Calculated properties

When germanium substituting for lanthanum adjacent to silicon substituting for lanthanum (Ge<sub>La</sub>–Si<sub>La</sub>) in hexagonal lanthanum sesquioxide (charge -1, spin 1/2, about C1 symmetry, nucleus: La with 7 O at 2.39 to 2.88 Å, 3.48 Å from the atom with the most spin) is calculated with HSE06 (remark: this charge is never the stable one; the isotropic part lacks core polarization), the isotropic hyperfine constant a<sub>iso</sub> of ¹³⁹La is 63.5 MHz and the anisotropic ¹³⁹La hyperfine coupling constant b (A∥ = a + 2b) is 12.6 MHz.